| Crystal | Symmetry | System | Functional | Remark | Result |
|---|---|---|---|---|---|
| PtS | - | slab model of the (101) surface, about 9 Å thick, with O for the outermost S | SCAN | - | conduction band minimum below the vacuum level 4.9 eV |
| rutile CrO₂ | - | - | WC | - | DOS within ~0.2 eV of EF 0.224 states/eV per atom; DOS spin polarization near EF 100 %; largest atomic spin magnetic moment 2.039 μB |
| PbCaO₂ | Pmma, #51 | (100) facet, 9.8 Å film | RPBE+D3 | - | ionization potential 3.2 eV |
| B₆P | R3̄m, #166 | neutral boron-on-phosphorus antisite defect, 28-atom cell, P-rich | WC | doubtful: it includes the strain energy of another functional's geometry | E_f 4.2 eV |
| α-SnSe | Pnma, #62 | two-dimensional (2D) nanosheet, 3 layers | rev-vdW-DF2 | - | mean distance to the closest neighbouring atom 2.759 Å; separation of the outermost nuclei along the surface normal 14.57 Å; average layer-to-layer distance 5.814 Å |
| tetragonal Sr₂MgWO₆ | - | - | DFT-PBE | doubtful: it includes the strain energy of another functional's geometry | enthalpy of formation -2.8 eV/atom |
| Sr₂MgB₂S₆ | C2/m, #12 | (100) facet, 9.7 Å film | HSE06@PBE | - | ionization potential 5.1 eV |
| HgZn4S5 | R3m | Cl substituting for S (site 3 of 5), 6.67% Cl | DFT-PBEsol | - | cell length a 3.859 Å; unit-cell edge length c 48.39 Å; average distance from the dopant site to its 4 nearest neighbors 2.593 Å; ΔV/V (per-atom volumes) 2.052 % |
| BaNi₂AsP | I4mm, #107 | (100) facet, 4.0 Å film | DFT-PBEsol | - | WF 4.5 eV |
| trigonal SbI₃ | - | antimony-site silicon, under -0.5% of biaxial strain in the (0001) plane, 1 in 8 | PBEsol+D3 | doubtful: it includes the strain energy of another functional's geometry | substitution energy E_sub 0.8 eV |
| AuSn | - | slab model of the (101̄0) surface, about 12 Å thick | optB88-vdW | - | DOS within ~0.2 eV of EF 0.528 states/eV per atom |
| HfZr4N5 | I4/m | neutral N interstitial, 30-atom cell, from the pure elements | MACE-MPA-0 (machine-learned potential) | - | E_f 3.3 eV |